DFT results

Q: What does r²SCAN give for hexagonal BaPt₂In(101̄0) (space group P6₃/mmc) (film thickness 4.0 Å)?
A: The avg. NN distance rNN is 2.749 Å, the film thickness t from the outermost nuclear positions is 4.459 Å and the minimum interatomic distance is 2.726 Å.

Task: estimate the r²SCAN result for hexagonal Y₆Ga₂Al(101̄0) (space group P6̄2m) (film thickness 13.5 Å).
Answer: avg. NN distance rNN 2.965 Å, film thickness t from the outermost nuclear positions 11.95 Å and minimum interatomic distance 2.868 Å

Task: estimate the PBEsol result for a (001)-oriented film of Cr₂ZrS₄ (approximately 11 Å thick, indexed in the ordered unit cell, with Se on the outermost S sites).
Answer: avg. NN distance rNN 2.354 Å, vertical distance between the top and bottom atoms 8.643 Å and nearest-neighbour distance from a substitution site to the rest of the slab 2.545 Å

Task: estimate the PBEsol result for a (11-20) film of Y2PtTe (about 12 Å thick (on the ordered crystal's own axes), with Ni for the outermost Pt).
Answer: avg. NN distance rNN 2.792 Å, vertical distance between the top and bottom atoms 10.74 Å and nearest-neighbour distance from a substitution site to the rest of the slab 2.617 Å

Q: What does PBEsol give for tetragonal InSn₂Sb(110) (space group I4̄2d) (film thickness 4.6 Å)?
A: The avg. NN distance rNN is 2.802 Å, the film thickness t from the outermost nuclear positions is 3.832 Å and the minimum interatomic distance is 2.751 Å.

Task: estimate the r²SCAN result for rhombohedral AgCu₃Ni₂Sn₂(112̄0) (space group R3̄m) (film thickness 8.6 Å).
Answer: avg. NN distance rNN 2.518 Å, film thickness t from the outermost nuclear positions 7.218 Å and minimum interatomic distance 2.461 Å

Q: What does HSE06 give for tetragonal Cd₂SSe(110) (space group I4̄2d) (film thickness 8.4 Å)?
A: The avg. NN distance rNN is 2.521 Å, the film thickness t from the outermost nuclear positions is 6.810 Å and the minimum interatomic distance is 2.467 Å.

Q: What does PBEsol give for a (100)-oriented film of Sc₄GeS₃ (approximately 8 Å thick, with In on the outermost Sc sites)?
A: The avg. NN distance rNN is 2.610 Å, the vertical distance between the top and bottom atoms is 7.372 Å and the nearest-neighbour distance from a substitution site to the rest of the slab is 2.580 Å.

Task: estimate the r²SCAN result for the (10-10) surface of Ti2GaC MAX phase (space group P63/mmc) (13.2 Å film).
Answer: avg. NN distance rNN 2.249 Å, film thickness t from the outermost nuclear positions 11.96 Å and minimum interatomic distance 2.028 Å

Task: estimate the r²SCAN result for the (010) surface of NiCu2Sn4 (space group C2/m) (10.3 Å film).
Answer: avg. NN distance rNN 2.559 Å, film thickness t from the outermost nuclear positions 8.370 Å and minimum interatomic distance 2.503 Å

Q: What does r²SCAN give for tetragonal Ta₃Mn(110) (space group P4/mmm) (film thickness 8.8 Å)?
A: The avg. NN distance rNN is 2.600 Å, the film thickness t from the outermost nuclear positions is 6.555 Å and the minimum interatomic distance is 2.467 Å.

Q: What does r²SCAN give for the (100) surface of In4AlAs2Sb3 (space group Imm2) (8.9 Å film)?
A: The avg. NN distance rNN is 2.675 Å, the film thickness t from the outermost nuclear positions is 7.736 Å and the minimum interatomic distance is 2.433 Å.

Task: estimate the HSE06 result for monoclinic germania(001) (space group C2/m) (film thickness 15.1 Å).
Answer: avg. NN distance rNN 1.860 Å, film thickness t from the outermost nuclear positions 15.36 Å and minimum interatomic distance 1.798 Å

Task: estimate the PBEsol result for the (111) surface of Sc3Sn (space group Pm-3m) (7.7 Å film).
Answer: avg. NN distance rNN 3.124 Å, film thickness t from the outermost nuclear positions 5.178 Å and minimum interatomic distance 3.122 Å

Q: What does HSE06 give for the (11-20) surface of RbNbCl6 (space group R-3) (14.1 Å film)?
A: The avg. NN distance rNN is 2.487 Å, the film thickness t from the outermost nuclear positions is 13.52 Å and the minimum interatomic distance is 2.323 Å.

Task: estimate the r²SCAN result for monoclinic FePt₃Ga(010) (space group C2/c) (film thickness 7.2 Å).
Answer: avg. NN distance rNN 2.584 Å, film thickness t from the outermost nuclear positions 5.566 Å and minimum interatomic distance 2.544 Å